Calculations on Ca₂MnBiO₆(010) surface (space group C2/m, No. 12) (5.6 Å film) with r²SCAN+rVV10 (remark: not the ground state) yield a CBM depth below vacuum of 4.60 eV.
In experiments on GeTe (R3m), the electron affinity is 4.2 eV (2e+20 carriers per cm³, from Al-Al2O3-GeTe junction, tunnelling). With HSE06, we obtain for GeTe(001) surface (space group P4/m, No. 83) (9.9 Å film) a CBM depth below vacuum of 4.13 eV.
Calculations on a sheet of IrSF (space group P3m1, No. 156) (2 layers) with rev-vdW-DF2 (remark: doubtful) yield a CBM depth below vacuum of 4.04 eV.
Calculations on K₂Pt(311) surface (space group Fm-3m, No. 225) (11.3 Å film) with r²SCAN yield a CBM depth below vacuum of 1.95 eV.
With v2-sregTM, we obtain for SrS₃(010) surface (space group Aea2, No. 41) (4.0 Å film) a CBM depth below vacuum of 3.05 eV.
Calculations on Ca₄BiTe₂I(100) surface (space group I4/mmm, No. 139) (12.7 Å film) with r²SCAN yield a CBM depth below vacuum of 2.68 eV.
Calculations on Ca₃TaN₃(001) surface (space group Cmcm, No. 63) (12.7 Å film) with N12 yield a CBM depth below vacuum of 2.50 eV.
With AM05, we obtain for ordered In₀.₂Al₀.₈P(100) surface (space group I-4, No. 82) (8.8 Å film) a CBM depth below vacuum of 4.89 eV.
With AM05, we obtain for BaLaCuS₃(010) surface (space group P2₁/m, No. 11) (4.1 Å film) a CBM depth below vacuum of 1.80 eV.
With EV93, we obtain for a sheet of PtTeSe₄ (space group C2/m, No. 12) (2 layers) a CBM depth below vacuum of 4.43 eV.
Calculations on ordered Mg₀.₂₅Hg₀.₇₅Te(11-20) surface (space group R3m, No. 160) (4.6 Å film) with PBEsol+D3(BJ) yield a CBM depth below vacuum of 3.30 eV.
Calculations on RbMoPO₅Cl(100) surface (space group P4/nmm, No. 129) (9.7 Å film) with SOGGA yield a CBM depth below vacuum of 4.47 eV.
With HISS+SOC, we obtain for ordered InAs₀.₈Sb₀.₂(100) surface (space group Imm2, No. 44) (4.4 Å film) a CBM depth below vacuum of 3.44 eV.
With PBEsol, we obtain for Tl₂ReCl₂Br₄(001) surface (space group C2/m, No. 12) (11.8 Å film) (remark: not the ground state) a CBM depth below vacuum of 4.97 eV.
With SG4, we obtain for K₂HOBr(100) surface (space group P2₁/m, No. 11) (6.3 Å film) a CBM depth below vacuum of 1.00 eV.
Calculations on Ba₂CaMoO₆(010) surface (space group C2/m, No. 12) (8.8 Å film) with HLE17 yield a CBM depth below vacuum of 4.60 eV.
Calculations on a Se atom occupying a Cl lattice site (Se_Cl) in a sheet of ordered In₀.₅Al₀.₅Cl₃ (1 in 24) with r²SCAN+D3(BJ)-ATM (remark: doubtful) yield a CBM depth below vacuum of 6.09 eV.
With TASK, we obtain for a sheet of NiCl2 (space group P63mc) (3 layers) a CBM depth below vacuum of 5.06 eV.
Calculations on the (010) surface of Ge3Si (space group Pmc21) (13.7 Å film, hydrogen-capped) with rMS-RPBEl yield a CBM depth below vacuum of 3.39 eV.
With r²SCAN, we obtain for Rb₂VSe₅(001) surface (space group C2, No. 5) (4.9 Å film) (remark: not the ground state) a CBM depth below vacuum of 2.80 eV.
With HISS, we obtain for the (001) surface of low-temperature orthorhombic NaCN (space group Pmmn) (9.7 Å film) a CBM depth below vacuum of 1.78 eV.
With PBEsol, we obtain for Rb₂ZrBr₆(111) surface (space group Fm-3m, No. 225) (12.3 Å film) a CBM depth below vacuum of 3.56 eV.
With PBEsol, we obtain for TlCu₃Se₂(100) surface (space group C2/m, No. 12) (13.8 Å film) a CBM depth below vacuum of 3.89 eV.
Calculations on As substituting for Se in a sheet of Th2S2SeH2 (1 in 4) with optB86b-vdW yield a CBM depth below vacuum of 6.87 eV.